DFT results

Within ωB97X-D3(BJ), the gas-phase MoOCl3···SiH(CH3)3 adduct formed prior to ligand exchange to MoH(O)Cl2 and SiCl(CH3)3 (in the doublet electronic state) is found to have an interatomic distance R(Mo-Cl) for the bond cleaved during the reaction of 2.30 Å, a MBO(Mo–Cl) for the bond broken during the reaction of 0.97, an interatomic distance R(Si-H) for the bond cleaved during the reaction of 1.54 Å, a MBO(Si–H) for the bond broken during the reaction of 0.57, a Mo–H separation for the bond created by the reaction of 1.90 Å and a Mo–H Mayer BO (bond made in the reaction) of 0.31. the reactant complex of the gas-phase ligand exchange MoCp2Cl2 + AlH3 → MoHCp2Cl + AlH2Cl (multiplicity = 1) was studied in ωB97X-D3(BJ), where its interatomic distance R(Mo-Cl) for the bond cleaved during the reaction equals 2.48 Å, its MBO(Mo–Cl) for the bond broken during the reaction equals 0.71, its interatomic distance R(Al-H) for the bond cleaved during the reaction equals 1.61 Å, its MBO(Al–H) for the bond broken during the reaction equals 0.90, its Mo–H separation for the bond created by the reaction equals 3.71 Å and its Mo–H Mayer BO (bond made in the reaction) equals 0.00. gaseous MoCl2⁺ (quartet, cation of: molybdenum dichloride) was studied in ωB97X-D3(BJ), where its Mo–Cl interatomic distance (central atom to ligand) equals 2.158 Å and its Cl-Mo-Cl bond angle equals 129 degrees. Within ωB97X-V, the activated complex in the gas-phase reaction between MoOCl4 and cyclic CH2SiH2CH2SiH2 yielding MoO(CH2SiH2CH2SiH2Cl)Cl3 (singlet path; second reactant: a molecular model of a carbosilane ring of two Si; surface modeled: a low-k organosilicate) is found to have a breaking molybdenum–chlorine bond distance of 2.59 Å, a breaking-bond Mo-Cl MBO of 0.63, a breaking silicon–carbon bond distance of 2.12 Å, a breaking-bond Si-C MBO of 0.60, a forming Mo–C bond length of 2.30 Å and a Mayer bond order of the forming Mo-C bond of 0.66. the gas-phase reaction MoOCl4 + Si(OH)(OSiH3)3 → MoO(OSi(OSiH3)3)Cl3 + HCl (second reactant: a molecular model of a lone silanol; surface modeled: silica) was studied in ωB97X-D3(BJ), where its length of the reacting Mo–Cl bond in the first reactant equals 2.27 Å, its Mayer's bond order for the reacting molybdenum-chlorine bond in the first-listed reactant equals 1.09, its Mo partial charge in the first reactant (Hirshfeld scheme) equals 0.82 e, its d(H–O) of the reacting bond in the second reactant equals 0.96 Å and its Mayer bond order (MBO) of the reactive H–O bond in the second reactant equals 0.93. Within ωB97X-D3(BJ), the gas-phase ligand exchange MoOCl3 + SiH2I2 → MoOCl2I + SiH2ClI is found to have a length of the reacting Mo–Cl bond in the first reactant of 2.24 Å, a Mayer's bond order for the reacting molybdenum-chlorine bond in the first-listed reactant of 1.09, a Mo partial charge in the first reactant (Hirshfeld scheme) of 0.76 e, a d(Si–I) of the reacting bond in the second reactant of 2.41 Å, a Mayer bond order (MBO) of the reactive Si–I bond in the second reactant of 1.18 and a Hirshfeld charge on Si in the second reactant of 0.24 e. the insertion MoOCl4(g) + SiCl2(g) → MoO(SiCl3)Cl3(g) was studied in ωB97X-D3(BJ), where its internuclear distance R(Mo-Cl) of the ruptured bond in the reaction product equals 3.63 Å, its Mayer bond index for the cleaved Mo-Cl bond in the product equals 0.05, its product Mo-Si bond length (bond formed by the reaction) equals 2.57 Å, its Mo–Si Mayer bond order in the product (new bond) equals 0.84, its product Si-Cl bond length (bond formed by the reaction) equals 2.03 Å and its Si–Cl Mayer bond order in the product (new bond) equals 1.22. the reactant complex of the gas-phase protolysis MoCl5 + HCOOH → Mo(HCOO)Cl4 + HCl (doublet) was studied in ωB97X-D3(BJ), where its interatomic distance R(Mo-Cl) for the bond cleaved during the reaction equals 2.40 Å, its MBO(Mo–Cl) for the bond broken during the reaction equals 0.87, its interatomic distance R(H-O) for the bond cleaved during the reaction equals 1.00 Å, its MBO(H–O) for the bond broken during the reaction equals 0.85, its Mo–O separation for the bond created by the reaction equals 2.24 Å and its Mo–O Mayer BO (bond made in the reaction) equals 0.31. the gas-phase MoOCl3···Al(CH3)3 adduct formed prior to ligand exchange to MoO(CH3)Cl2 and Al(CH3)2Cl (in the doublet electronic state) was studied in ωB97X-D3(BJ), where its interatomic distance R(Mo-Cl) for the bond cleaved during the reaction equals 2.28 Å, its MBO(Mo–Cl) for the bond broken during the reaction equals 1.10, its interatomic distance R(Al-C) for the bond cleaved during the reaction equals 2.22 Å, its MBO(Al–C) for the bond broken during the reaction equals 0.40, its Mo–C separation for the bond created by the reaction equals 2.24 Å and its Mo–C Mayer BO (bond made in the reaction) equals 0.80. gaseous MoClBr3 (name: tribromochloromolybdenum) was studied in ωB97X-D3(BJ), where its interatomic distance d(Mo-Cl) equals 2.219 Å, its Mo–Br interatomic distance (central atom to ligand) equals 2.360 Å, its smallest ∠(Br–Mo–Br) equals 108 degrees, its maximum Br-Mo-Br angle equals 109 degrees and its Br-Mo-Cl bond angle equals 110 degrees. Within ωB97X-D3(BJ), the transition state of the gas-phase protolysis MoCl5 + CH3CH(CH3)OH → Mo(CH3CH(CH3)O)Cl4 + HCl (doublet path) is found to have a breaking molybdenum–chlorine bond distance of 2.63 Å, a breaking-bond Mo-Cl MBO of 0.57, a breaking hydrogen–oxygen bond distance of 1.31 Å, a breaking-bond H-O MBO of 0.28, a forming Mo–O bond length of 1.94 Å and a Mayer bond order of the forming Mo-O bond of 0.77. the transition state for the gas-phase silylation reaction MoO2Cl2 + Si2H6 → MoO2(SiH3)Cl + SiH3Cl (on the S = 0 spin surface) was studied in ωB97X-D3(BJ), where its breaking molybdenum–chlorine bond distance equals 2.52 Å, its breaking-bond Mo-Cl MBO equals 0.55, its breaking-bond distance r(Si–Si) equals 2.76 Å, its Mayer bond order of the breaking Si-Si bond equals 0.29, its forming Mo–Si bond length equals 2.53 Å and its Mayer bond order of the forming Mo-Si bond equals 0.83. Within ωB97X-D3(BJ), the MoOCl4 + HOSiH2OSiH2OH → MoO(OSiH2OSiH2OH)Cl3 + HCl transition state (gas phase) (singlet path; second reactant: a molecular model of a pair of neighbouring silanols; surface modeled: silica) is found to have a breaking molybdenum–chlorine bond distance of 2.79 Å, a breaking-bond Mo-Cl MBO of 0.48, a breaking hydrogen–oxygen bond distance of 1.24 Å, a breaking-bond H-O MBO of 0.36, a forming Mo–O bond length of 2.01 Å and a Mayer bond order of the forming Mo-O bond of 0.62. the gas-phase ligand exchange MoO2Br2 + SiCl4 → MoO2BrCl + SiBrCl3 was studied in ωB97X-D3(BJ), where its r_Mo–Cl (new bond in product 1) equals 2.24 Å, its BO_Mayer(Mo–Cl) of the new bond in product 1 equals 1.00, its Hirshfeld atomic charge of molybdenum in product 1 equals 0.86 e, its length of the newly formed Si–Br bond in the second product equals 2.18 Å, its MBO(Si–Br) for the new bond in the second product equals 1.25 and its Hirshfeld charge at the Si center of the second product equals 0.32 e. the gas-phase ligand exchange Mo(CH2CHCH2)Cp(CO)2 + SiH2Cl2 → MoCpCl(CO)2 + SiH2ClCH2CHCH2 was studied in ωB97X-D3(BJ), where its r_Mo–Cl (new bond in product 1) equals 2.31 Å, its BO_Mayer(Mo–Cl) of the new bond in product 1 equals 0.99, its Hirshfeld atomic charge of molybdenum in product 1 equals 0.41 e, its length of the newly formed Si–C bond in the second product equals 1.87 Å, its MBO(Si–C) for the new bond in the second product equals 1.05 and its Hirshfeld charge at the Si center of the second product equals 0.34 e. Within ωB97X-D3(BJ), the transition state for the gas-phase ligand-exchange reaction MoOCl3 + Si2H6 → MoH(O)Cl2 + SiH3SiH2Cl (via the spin-doublet route) is found to have a breaking molybdenum–chlorine bond distance of 2.43 Å, a breaking-bond Mo-Cl MBO of 0.60, a breaking silicon–hydrogen bond distance of 1.79 Å, a breaking-bond Si-H MBO of 0.35, a forming Mo–H bond length of 1.75 Å and a Mayer bond order of the forming Mo-H bond of 0.58. Within ωB97X-D3(BJ), the abstraction transition state of MoOCl3(g) + H(g) → MoOCl2(g) + HCl(g) (triplet PES) is found to have a breaking molybdenum–chlorine bond distance of 2.29 Å, a breaking-bond Mo-Cl MBO of 0.92, a forming H–Cl bond length of 1.84 Å and a Mayer bond order of the forming H-Cl bond of 0.21. the entrance-channel complex of the gas-phase MoCl5 + Si(OCH3)(OSiH3)3 → Mo(CH3O)Cl4 + SiCl(OSiH3)3 reaction (doublet; second reactant: a molecular model of a methoxy group; surface modeled: silica) was studied in ωB97X-D3(BJ), where its interatomic distance R(Mo-Cl) for the bond cleaved during the reaction equals 2.32 Å, its MBO(Mo–Cl) for the bond broken during the reaction equals 0.99, its interatomic distance R(Si-O) for the bond cleaved during the reaction equals 1.69 Å, its MBO(Si–O) for the bond broken during the reaction equals 0.92, its Mo–O separation for the bond created by the reaction equals 2.27 Å and its Mo–O Mayer BO (bond made in the reaction) equals 0.23. Within ωB97X-D3(BJ), the MoOCl4 + Si(OH)(OSiH3)3 → MoO(OH)Cl3 + SiCl(OSiH3)3 transition state (gas phase) (singlet path; second reactant: a molecular model of a lone silanol; surface modeled: silica) is found to have a breaking molybdenum–chlorine bond distance of 2.63 Å, a breaking-bond Mo-Cl MBO of 0.53, a breaking silicon–oxygen bond distance of 1.85 Å, a breaking-bond Si-O MBO of 0.71, a forming Mo–O bond length of 2.04 Å and a Mayer bond order of the forming Mo-O bond of 0.53. the reactant complex (RC) of MoCl5(g) + Si(OH)(NH2)3(g) → Mo(OSi(NH2)3)Cl4(g) + HCl(g) (doublet; second reactant: a molecular model of a silanol on nitride; surface modeled: silicon nitride) was studied in ωB97X-D3(BJ), where its interatomic distance R(Mo-Cl) for the bond cleaved during the reaction equals 2.30 Å, its MBO(Mo–Cl) for the bond broken during the reaction equals 1.06, its interatomic distance R(H-O) for the bond cleaved during the reaction equals 0.97 Å, its MBO(H–O) for the bond broken during the reaction equals 0.90, its Mo–O separation for the bond created by the reaction equals 2.20 Å and its Mo–O Mayer BO (bond made in the reaction) equals 0.33. Within ωB97X-D3(BJ), the transition state of the gas-phase reaction MoOCl4 + SiF(OSiH3)3 → MoOCl3F + SiCl(OSiH3)3 (singlet path; second reactant: a molecular model of a fluoride; surface modeled: silica) is found to have a breaking molybdenum–chlorine bond distance of 2.56 Å, a breaking-bond Mo-Cl MBO of 0.58, a breaking silicon–fluorine bond distance of 2.01 Å, a breaking-bond Si-F MBO of 0.40, a forming Mo–F bond length of 2.08 Å and a Mayer bond order of the forming Mo-F bond of 0.38. the reactant complex of the gas-phase reaction MoCl5 + Si(NH2)4 → Mo(NHSi(NH2)3)Cl4 + HCl (doublet; second reactant: a molecular model of an amino group; surface modeled: silicon nitride) was studied in ωB97X-D3(BJ), where its interatomic distance R(Mo-Cl) for the bond cleaved during the reaction equals 2.30 Å, its MBO(Mo–Cl) for the bond broken during the reaction equals 1.09, its interatomic distance R(H-N) for the bond cleaved during the reaction equals 1.02 Å, its MBO(H–N) for the bond broken during the reaction equals 0.91, its Mo–N separation for the bond created by the reaction equals 2.26 Å and its Mo–N Mayer BO (bond made in the reaction) equals 0.51. Within ωB97X-D3(BJ), the ligand redistribution MoOCl4(g) + Si2H6(g) → MoH(O)Cl3(g) + SiH3SiH2Cl(g) is found to have a length of the reacting Mo–Cl bond in the first reactant of 2.27 Å, a Mayer's bond order for the reacting molybdenum-chlorine bond in the first-listed reactant of 1.09, a Mo partial charge in the first reactant (Hirshfeld scheme) of 0.82 e, a d(Si–H) of the reacting bond in the second reactant of 1.49 Å, a Mayer bond order (MBO) of the reactive Si–H bond in the second reactant of 0.95 and a Hirshfeld partial charge on Si at the reaction site of the second reactant of 0.2 e. the transition state for the gas-phase ligand-exchange reaction MoCl5 + BH3 → MoHCl4 + BH2Cl (doublet path, step 2 of 2) was studied in ωB97X-D3(BJ), where its interatomic distance R(Mo-Cl) for the bond cleaved during the reaction equals 2.90 Å, its MBO(Mo–Cl) for the bond broken during the reaction equals 0.28, its interatomic distance R(B-H) for the bond cleaved during the reaction equals 2.26 Å, its MBO(B–H) for the bond broken during the reaction equals 0.04, its Mo–H separation for the bond created by the reaction equals 1.64 Å and its Mo–H Mayer BO (bond made in the reaction) equals 0.88. gaseous MoCl2(CO)2 (name: dicarbonyldichloromolybdenum) was studied in ωB97X-D3(BJ), where its Mo–Cl interatomic distance (central atom to ligand) equals 2.280 Å, its Mo–C interatomic distance (central atom to ligand) equals 1.958 Å, its C-Mo-C bond angle equals 87 degrees, its C-Mo-Cl bond angle equals 105 degrees and its Cl-Mo-Cl bond angle equals 138 degrees. Within ωB97X-D3(BJ), the ligand redistribution MoO2Cl2(g) + SiH(CH3)3(g) → MoH(O)2Cl(g) + SiCl(CH3)3(g) is found to have a length of the reacting Mo–Cl bond in the first reactant of 2.24 Å, a Mayer's bond order for the reacting molybdenum-chlorine bond in the first-listed reactant of 1.00, a Mo partial charge in the first reactant (Hirshfeld scheme) of 0.89 e, a d(Si–H) of the reacting bond in the second reactant of 1.49 Å, a Mayer bond order (MBO) of the reactive Si–H bond in the second reactant of 0.94 and a Hirshfeld charge on Si in the second reactant of 0.36 e. the transition state for the gas-phase ligand-exchange reaction MoOCl4 + SiH2I2 → MoOCl3I + SiH2ClI (on the S = 0 spin surface) was studied in ωB97X-D3(BJ), where its breaking molybdenum–chlorine bond distance equals 2.72 Å, its breaking-bond Mo-Cl MBO equals 0.46, its breaking silicon–iodine bond distance equals 2.67 Å, its breaking-bond Si-I MBO equals 0.67, its forming Mo–I bond length equals 2.78 Å and its Mayer bond order of the forming Mo-I bond equals 0.80. gaseous MoCl(NH2) (name: amidochloromolybdenum) was studied in ωB97X-D3(BJ), where its interatomic distance d(Mo-Cl) equals 2.303 Å, its interatomic distance d(Mo-N) equals 1.937 Å and its Cl-Mo-N bond angle equals 139 degrees. the gas-phase reaction MoOCl4 + cyclo[OSiH2OSiH2OSiH2OSiH2] → MoO(OSiH2OSiH2OSiH2OSiH2Cl)Cl3 (second reactant: a molecular model of a siloxane ring of four Si; surface modeled: silica) was studied in ωB97X-D3(BJ) (remark: the new group bends back onto the metal, which a surface may not allow), where its internuclear distance R(Mo-Cl) of the ruptured bond in the reaction product equals 4.57 Å, its Mayer bond index for the cleaved Mo-Cl bond in the product equals 0.00, its product Mo-O bond length (bond formed by the reaction) equals 1.83 Å, its Mo–O Mayer bond order in the product (new bond) equals 1.03, its product Si-Cl bond length (bond formed by the reaction) equals 2.05 Å and its Si–Cl Mayer bond order in the product (new bond) equals 1.11. the abstraction transition state of MoCl4(g) + H(g) → MoCl3(g) + HCl(g) (quartet path) was studied in ωB97X-D3(BJ), where its breaking molybdenum–chlorine bond distance equals 2.32 Å, its breaking-bond Mo-Cl MBO equals 0.80, its forming H–Cl bond length equals 1.66 Å and its Mayer bond order of the forming H-Cl bond equals 0.39. the intermediate complex on the reactant side of the transition state for the gas-phase insertion MoO2Cl2 + SiCl2 → MoO2(SiCl3)Cl (multiplicity = 1) was studied in ωB97X-D3(BJ), where its interatomic distance R(Mo-Cl) for the bond cleaved during the reaction equals 2.22 Å, its MBO(Mo–Cl) for the bond broken during the reaction equals 1.11, its Mo–Si separation for the bond created by the reaction equals 3.16 Å, its Mo–Si Mayer BO (bond made in the reaction) equals 0.12, its Si–Cl separation for the bond created by the reaction equals 4.18 Å and its Si–Cl Mayer BO (bond made in the reaction) equals 0.00. gas-phase abstraction from MoOCl3 by SiH3 to form MoOCl2 and SiH3Cl was studied in ωB97X-D3(BJ), where its length of the reacting Mo–Cl bond in the first reactant equals 2.24 Å, its Mayer's bond order for the reacting molybdenum-chlorine bond in the first-listed reactant equals 1.09 and its Mo partial charge in the first reactant (Hirshfeld scheme) equals 0.76 e.